| formula | space group | system | method | cubic forces at classical thermal displacements percent of harmonic | four phonon percent of heat carrying phonons scattering | tunnelling percent of conductivity |
|---|---|---|---|---|---|---|
| CuInW2O8 | C2/c, monoclinic | calculated at 600 K | DFT (r2SCAN) | 21 | 20 | 31 |